Calculated properties

α-cristobalite SiO$_2$(101) with 4.9 Q³ silanols/nm², Sn atom (in C6H18N3O3Sn; bonded to 3 N, and to O of the surface) of the adsorbed product of the step O-Sn(NMe2)3* + O3 → O-Sn(NMe2)2(NMeCH2-OOOH)* (earlier: Sn(NMe2)4 binds at O-H and loses NMe2 as HNMe2), coverage 0.61 × 10¹⁴ cm⁻² by PBEsol ΔSCF on r2SCAN+rVV10 geometries (remark: not checked against measurements; the product may have lower forms) → core-level Sn 3d5/2 binding-energy shift (relative to Sn bonded to 4 N in gaseous Sn(NMe2)4) 1.27 eV